First-principles data

Ni$_3$Si [Pm-3m], Bi dopant on a Si site (BiSi)
functional: DFT (r2SCAN)
Bader charge of Bi: 0.43 e
magnetic moment of Bi: 0 μB
relaxation volume: 12.6 Å³
shortest Bi-Ni distance: 2.57 Å

TiSi$_2$ [Fddd], Bi diffusion via vacancies, substituting for Si, as a complex with a vacant Si site, axes ordered a < b < c
functional: DFT (r2SCAN)
Bader charge of Bi (in the lowest state): -0.40 e
magnetic moment of Bi (in the lowest state): 0 μB
relaxation volume (in the lowest state): 12.4 Å³
shortest Bi-Ti distance (in the lowest state): 2.62 Å
shortest Bi-Si distance (in the lowest state): 2.79 Å

substitutional Bi on the Ru site in amorphous Ru$_{50}$Ti$_{50}$, site-averaged
functional: DFT (r2SCAN)
remark: a learned potential made the glass
Bader charge of Bi: -0.62 e
Bader volume of Bi: 23.2 Å³
magnetic moment of Bi: 0 μB
distance from Bi to its nearest atom: 2.67 Å

single interstitial Bi atom in a-TiSi, relaxed from the largest voids, site-averaged
functional: DFT (r2SCAN)
remark: a learned potential made the glass
Bader charge of Bi (at the easiest hop's saddle): -0.60 e
Bader volume of Bi (at the easiest hop's saddle): 25.7 Å³
magnetic moment of Bi (at the easiest hop's saddle): 0 μB
distance from Bi to its nearest atom (at the easiest hop's saddle): 2.66 Å